DFT results

The reaction O-H* + SiMe3(NEt2) → O-SiMe3* + HNEt2 (SiMe3(NEt2) = (diethylamino)trimethylsilane) on a-SiO2 with a surface OH coverage of 4.1 per nm² (lateral cell area: 1.45 nm²) was studied in ωB97M-V//r2SCAN+rVV10 (remark: r2SCAN+rVV10 missed its lab check on barriers; one patch of a glass that a learned potential made; the adsorbed and transition states count from slightly different forms of the surface; the reference surface relaxed to a lower form; the slab has a lower form), where its ΔE‡ (from the adsorbed state) equals 0.33 eV.
The etch step (*O)2(*SiH)SiH + HCl(g) → (*O)2SiHCl + *SiH2 (HCl breaking the Si-Si dimer bond; O inserted in two of its back bonds) on silicon (100)-(2×1) with a single hydrogen on each dimer atom (lateral cell area of 1.18 nm²) was studied in RPBE//r2SCAN+rVV10 (remark: r2SCAN+rVV10 missed its lab check on barriers), where its ΔE‡ relative to the adsorbed state equals 1.38 eV, its TS energy relative to separated reactants equals 1.46 eV, its reverse reaction barrier equals 2.49 eV and its overall energy barrier (largest energy rise from any state to any later state) equals 1.46 eV.
The etch step (*Si)SiF3 + HF(g) → *SiH + SiF4(g) (HF breaking the last Si-Si back bond; once the site has reacted with 2 HF) on H-terminated Si0.5Ge0.5(100)-(2×1) with one H per dimer atom (cleaving the 2.33 Å bond of the Si initially bound to F (1.58, 1.59, 1.59 Å) and a second Si (2.33 Å), 1.22 nm² slab cell) was studied in RPBE//r2SCAN+rVV10 (remark: r2SCAN+rVV10 missed its lab check on barriers; one random arrangement of the alloy), where its intrinsic activation barrier (referenced to the adsorbed reactants) equals 1.54 eV and its barrier height relative to the separated reactants equals 1.52 eV.
The reaction O-H* + Hf(OiPr)4 → O-Hf(OiPr)3* + iPrOH (Hf(OiPr)4 = tetraisopropoxohafnium) on β-Si3N4(0001) with mixed OH/NH termination (6.0 and 6.0 groups per nm², respectively) (lateral cell area: 1.50 nm²) was studied in r2SCAN+rVV10 (remark: this method missed its lab check on barriers; the slab has a lower form), where its ΔE‡ (from the adsorbed state) equals 0.39 eV and its TS energy relative to separated reactants equals -1.32 eV.
The reaction Cl* + H* → HCl(g) (recombinative desorption; both atoms leave one Ge atom) with both atoms from the first of two neighbouring top atoms that aren't dimerised (GeH-Cl and GeH-H) on otherwise H-covered Ge(001)-(2×1) with an in-plane strain of −1.5% (2.48 nm² slab cell) was studied in ωB97M-V//r2SCAN+rVV10 with a CCSD(T) cluster correction (remark: r2SCAN+rVV10 missed its lab check on barriers), where its activation energy barrier (Ea) equals 2.15 eV and its reverse barrier from the adsorbed products equals 0.71 eV.
Within optB88-vdW//r2SCAN+rVV10, the reaction MoO2Cl2 → MoO2Cl* + Cl* at a full inhibitor layer of pivalic acid (bound by tBuCOOH → C5H9O2* + ½ H2; 3.9 per nm²) on bare TiN(100) slab (lateral cell area: 1.78 nm²) (remark: not checked against measurements; its electronic state is in doubt; the adsorbed precursor is ionized, so this holds only at about one per cell; the reference layer relaxed to a lower form) is found to have a ΔE‡ (from the adsorbed state) of 2.01 eV.
Within r2SCAN+rVV10, the etch step *Al + *OH + HCl(g) + H2O(g) → *Al-Cl + H2O(g) + H2O(g) (HCl turning OH into H2O, with H2O as the proton's relay) on hydroxylated α-Al2O3(0001) slab bearing 15.3 bridge-bonded OH per nm² (lateral cell area of 1.37 nm²) (remark: not checked against measurements; a barrierless path may exist; a higher saddle may lie on the way; a lower path may exist; the saddle covers only a later part of the step; the saddle may be that of another motion) is found to have an ETS − EIS of 1.12 eV, a TS energy relative to separated reactants of -0.32 eV and a max_(i<j) (Ej − Ei) along the reaction path, including desorption of 1.79 eV.
Within HSE06-D3(BJ)//r2SCAN+rVV10, the reaction Ru(PhEt)(Et-chd·H)* + H2 → RuH(PhEt)* + Et-chd·H2 on amorphous TiO2 surface with OH groups at a density of 4.1 nm⁻², following the adsorption step Ru(PhEt)(Et-chd) + O-H* → O-Ru(PhEt)(Et-chd·H)* (lateral cell area: 1.46 nm²) (remark: not checked against measurements; a higher saddle may lie on the way; a lower path may exist; one patch of a glass that a learned potential made; the precursor's own reaction is doubtful; the saddle may be that of another motion) is found to have a ΔE‡ (from the adsorbed state) of 1.23 eV and a TS energy relative to separated reactants of 1.11 eV.